DFT results

Compound, Space group, Functional, Formation energy [eV/atom], experimental value
Ba3Al2F12, Pnnm, DFT-r2SCAN, -4.1, -
B4Ti3W3, Amm2, DFT-r2SCAN, -0.7, -
Zr2Br3Cl, Pmn21, r2SCAN+rVV10, -1.6, -
Au3Cd5, I4/mcm, DFT-r2SCAN, -0.2, -
Br4Cl2Cs2Pu, C2/m, r2SCAN+rVV10, -2.0, -
Au2RhZr, I4/mmm, DFT-r2SCAN, -0.6, -
Pd6PtZn5, Immm, DFT-r2SCAN, -0.5, -
Cl9Cu2PdRb3, P-3m1, DFT-r2SCAN, -1.4, -
AgCuO2, P2_1/c, DFT-r2SCAN, -0.5, -
In3Mg3NiPt2, P-62m, DFT-r2SCAN, -0.5, -
CrMnSe3Tl, P2_1/m, DFT-r2SCAN, -0.8, -
CuNi14Ti, P4/mmm, DFT-r2SCAN, -0.1, -
Pt6GaAl, P4/mmm, DFT-r2SCAN, -0.6, -
HfPRh5, P4/mmm, DFT-r2SCAN, -0.8, -
FeNiP, P4/nmm, DFT-r2SCAN, -0.3, -
AgCeKTe3, P2_1/m, r2SCAN+rVV10, -1.1, -
Ag2O5S, C2/m, DFT-r2SCAN, -0.8, -
IrLaZn2, Cmcm, DFT-r2SCAN, -0.6, -
Fe9Ti3O16, Pnnm, r2SCAN+U, -2.1, -
half-Heusler CoSnTa, -, DFT-r2SCAN, -0.2, -
Au8Ni, I4/mmm, DFT-r2SCAN, 0.0, -
magnesium ferrite (MgFe2O4), P4_122, r2SCAN+U, -2.1, MgFe2O4 (Fd-3m): formation enthalpy -341.4 kcal/mol (298 K)
Cd2Cl9Cs3Sr, P-3m1, r2SCAN+rVV10, -2.1, -
Ba2Pt4AuGe3, P-4m2, DFT-r2SCAN, -0.7, -